{"formula": "reaction Ru(CH2CHCH2)2(cod)* → Ru(CH2CHCH2)(cod)* + CH2CHCH2* on Ru(0001) precovered with 7.5 O per nm²", "case": "1.59 nm² cell, cod: 1,5-cyclooctadiene", "xc": "harmonic transition-state theory on optB88-vdW//rev-vdW-DF2", "remark": "the same calculation in rev-vdW-DF2 missed its lab check on clean surfaces' barriers; the saddle is mainly another motion than the bond's breaking; may be too fast, as any rise to the separated fragments isn't counted", "log10(k_f/s⁻¹) at 200 °C": 1.5, "log10(k_f/s⁻¹) at 300 °C": 3.6, "log10(k_f/s⁻¹) at 400 °C": 5.0}
{"formula": "reaction ZrHCp2Cl* + H* → ZrCp2Cl* + H2* on Al-terminated D023-ZrAl3(110)", "xc": "harmonic transition-state theory on r2SCAN+rVV10//rev-vdW-DF2", "remark": "the same calculation in rev-vdW-DF2 missed its lab check on barriers", "log10 k_fwd (s⁻¹ per site, unit coverages) at 200 °C": 0.2, "log10 k_fwd (s⁻¹ per site, unit coverages) at 300 °C": 2.5, "log10 k_fwd (s⁻¹ per site, unit coverages) at 400 °C": 4.1, "log10 of the reverse rate coefficient in s⁻¹ per surface site at 300 °C, for unit coverages of the reacting species": 6.1}
{"formula": "the reaction MoCl4* → MoCl3* + Cl* on Mo(110) precovered with 7.1 NH per nm²", "case": "1.12 nm² cell", "xc": "harmonic transition-state theory on optB88-vdW//rev-vdW-DF2", "remark": "the same calculation in rev-vdW-DF2 missed its lab check on clean surfaces' barriers; the layer rearranges into a higher form than its reference, and a lower one may exist; it may split as it lands; the layer has a lower arrangement that the search missed; the search may have missed a lower arrangement of the layer; may be too fast, as any rise to the separated fragments isn't counted", "log10(k_f/s⁻¹) at 200 °C": 9.1, "log10(k_f/s⁻¹) at 300 °C": 9.8, "log10(k_f/s⁻¹) at 400 °C": 10.2}
{"formula": "reaction Rh(acac)(cod)* → Rh(cyclo[CCH2CH2CHCHCH2CH2CH])(acac)* + H* on Rh(211) precovered with 11.2 H per nm²", "case": "1.78 nm² cell, acac: acetylacetonate, cod: 1,5-cyclooctadiene", "xc": "harmonic transition-state theory on RPBE//rev-vdW-DF2", "remark": "may be too fast, as any rise to the separated fragments isn't counted; the reactant is unbound in this method, so this means little", "log10(k_f/s⁻¹) at 200 °C": 13.0, "log10(k_f/s⁻¹) at 300 °C": 13.1, "log10(k_f/s⁻¹) at 400 °C": 13.1}